DFT results

crystal; symmetry; system; method; result
La2CuSbS5; Ima2; -; r²SCAN; "ρ 5.31 g/cm³; energy relative to competing phases 2 meV per atom; cohesive energy (E_coh) 4.77 eV atom⁻¹"
CoNi5; C2/m; -; r²SCAN; "ρ 9.25 g/cm³; energy relative to competing phases 7 meV per atom; cohesive energy (E_coh) 4.67 eV atom⁻¹; Fermi-level density of states 0.88 per eV per atom"
NaTl2TaS4; Ama2; -; GGA-PBE; "ρ 5.50 g/cm³; energy relative to competing phases 14 meV per atom; cohesive energy (E_coh) 4.02 eV atom⁻¹"
Y2B3C2; Cmmm; -; GGA-PBE; "ρ 4.59 g/cm³; energy relative to competing phases 5 meV per atom; cohesive energy (E_coh) 6.64 eV atom⁻¹; Fermi-level density of states 0.32 per eV per atom"
Ta2VPt; Ama2; -; GGA-PBE; "ρ 15.39 g/cm³; energy relative to competing phases 21 meV per atom; cohesive energy (E_coh) 7.20 eV atom⁻¹; Fermi-level density of states 1.16 per eV per atom"
CaGaSi; P-6m2; -; r²SCAN; "ρ 3.57 g/cm³; cohesive energy (E_coh) 3.73 eV atom⁻¹; Fermi-level density of states 0.29 per eV per atom"
VReCl6; P-31m; -; r2SCAN+U+rVV10; "ρ 3.90 g/cm³; energy relative to competing phases 24 meV per atom"
Mn2P3; Pcca; no spin; r²SCAN; "ρ 5.47 g/cm³; cohesive energy (E_coh) 3.56 eV atom⁻¹; Fermi-level density of states 0.867 per eV per atom"
Sr2Cr2N5; C2/c; -; r²SCAN; "ρ 4.48 g/cm³; energy relative to competing phases 34 meV per atom; cohesive energy (E_coh) 4.72 eV atom⁻¹; Fermi-level density of states 0.30 per eV per atom"
NaPuF4; P-6; -; r²SCAN; "ρ 7.09 g/cm³; energy relative to competing phases 23 meV per atom; cohesive energy (E_coh) 5.06 eV atom⁻¹"
Cs2CuHg2O4; P2/m; -; r2SCAN+rVV10; "ρ 6.93 g/cm³; cohesive energy (E_coh) 2.99 eV atom⁻¹"
B3P; R-3m; -; r²SCAN; "ρ 2.12 g/cm³; energy relative to competing phases 257 meV per atom; cohesive energy (E_coh) 5.61 eV atom⁻¹"